With r²SCAN, we obtain for Li4O(O2) [C2/m] an enthalpy of formation of -1.7 eV atom⁻¹.
With r2SCAN+rVV10, we obtain for Cu2Ge2Te3 [P63/mmc] a calculated density of 5.83 g/cm³, an energy relative to competing phases of 117 meV per atom, an E_coh per atom of 3.39 eV atom⁻¹ and an electronic DOS g(EF) of 0.21 per eV per atom.
With r2SCAN+rVV10, we obtain for Cu5Se3 [P21/c] an enthalpy of formation of -0.1 eV atom⁻¹.
Calculations on AuVSe3 [P-1] with r2SCAN+rVV10 yield an enthalpy of formation of -0.5 eV atom⁻¹.
With PBEsol, we obtain for MnCoB [Pnma] a computed bandgap of 0.0 eV.
With PBEsol, we obtain for MnCr5N3 [Cm] a mean atomic volume of 9 Å³/atom.
With r2SCAN+rVV10, we obtain for PdScAlTe5 [P-3m1] a calculated density of 5.96 g/cm³, an energy relative to competing phases of 16 meV per atom, an E_coh per atom of 3.85 eV atom⁻¹ and an electronic DOS g(EF) of 0.18 per eV per atom.
Calculations on CrVF7 [Cm] with r2SCAN+U+rVV10 (remark: the magnetic order is undecided) yield a highest magnetic moment on any atom of 2.37 Bohr magnetons, a magnetization of 0.22 T, an absolute value of the spin polarization at EF of 100 % and a ferromagnetic stabilization energy relative to the lowest competing magnetic order of -6 meV per magnetic atom.